Computed values

formula  symmetry  system  theory  remark  surface energy σ [J/m2]
intermetallic Zr<sub>5</sub>In (100) surface  Cmmm  8.8 Å film  hybrid DFT (HSE06)  doubtful: it includes the strain energy of another functional's geometry  1.6
strontium yttrium gold selenide SrYAuSe<sub>3</sub>  P2<sub>1</sub>/m  (010) slab, 10.2 Å film  PET-OMat-S (machine-learned potential)  -  0.5
copper antimonide Cu<sub>2</sub>Sb<sub>3</sub>  R-3c  (10-11) slab, 11.2 Å film  DFT (PBEsol)  -  0.7
intermetallic VRh (001) surface  P2/m  13.0 Å film  DFT (PBEsol)  -  2.7
intermetallic AuCu<sub>2</sub>Sn<sub>4</sub> (0001) surface  R-3m  8.9 Å film  r²SCAN+D3(BJ)  doubtful: it includes the strain energy of another functional's geometry  0.9
alpha-WP<sub>2</sub> (100) surface  -  11.1 Å film  SCAN+rVV10  doubtful: it includes the strain energy of another functional's geometry  1.9
Ca2MgO3  P-3m1  (11-20) surface, 8.1 Å film  DFT (PBEsol)  -  1.6
cesium strontium bismuth bromide CsSrBiBr<sub>6</sub>  P312  (11-20) slab, 15.3 Å film  hybrid DFT (HSE06)  doubtful: it includes the strain energy of another functional's geometry  0.2
intermetallic VCr (010) surface  Cmmm  8.3 Å film  PET-MAD-S 1.6 (machine-learned potential)  -  3.2
intermetallic WAg (110) surface  Cmme  10.3 Å film  OFR2  doubtful: it includes the strain energy of another functional's geometry  2.0
yttrium gold silicide YAuSi  P6<sub>3</sub>mc  (11-20) slab, 6.4 Å film  HISS+SOC  doubtful: it includes the strain energy of another functional's geometry  1.6
intermetallic MgHfZn (100) surface  P4/nmm  6.4 Å film  HSEsol+SOC  doubtful: it includes the strain energy of another functional's geometry  1.6
Cs2BaSn2S4  C2/m  (010) surface, 4.1 Å film  DFT (PBEsol)  -  0.3
copper hafnium selenide Cu<sub>2</sub>HfSe<sub>3</sub>  C2/m  (110) slab, 7.5 Å film  DFT (r2SCAN)  -  0.5
lanthanum copper germanide LaCu<sub>3</sub>Ge<sub>2</sub>  P6<sub>3</sub>/mmc  (10-10) slab, 10.6 Å film  hybrid DFT (HSE06)  doubtful: it includes the strain energy of another functional's geometry  1.4
cerium ruthenium silicide CeRuSi<sub>3</sub>  I4mm  (100) slab, 10.4 Å film  DFT (PBEsol)  -  1.6
platinum silicide Pt<sub>3</sub>Si  C2/m  (110) slab, 13.6 Å film  r²SCAN+SOC  doubtful: it includes the strain energy of another functional's geometry  1.5
InTi<sub>4</sub>SbN<sub>2</sub> (11-20) surface  P-6m2  7.9 Å film  hybrid DFT (HSE06)  doubtful: it includes the strain energy of another functional's geometry  1.5
scandium sulfide Sc<sub>4</sub>S  R-3m  (10-11) slab, 5.8 Å film  r²SCAN+rVV10  doubtful: the cells may differ in a second way, such as a distortion that only some of them made, so their differences needn't come from the stated change  1.1
RbCsHCl (11-20) surface  R3m  9.1 Å film  DFT-LDA  doubtful: it includes the strain energy of another functional's geometry  0.3
TiCoSi4  R-3m  (11-20) surface, 5.4 Å film  HSEsol  doubtful: it includes the strain energy of another functional's geometry  2.1
Nb4V2C3  P31m  (10-10) surface, 4.6 Å film  MACE-MPA-0 (machine-learned potential)  -  2.8
intermetallic Ti<sub>2</sub>Rh<sub>3</sub> (001) surface  I4/mmm  22.4 Å film  HSE12  doubtful: it includes the strain energy of another functional's geometry  1.7
CaPt3Si  I4mm  (100) surface, 4.0 Å film  hybrid DFT (HSE06)  -  1.4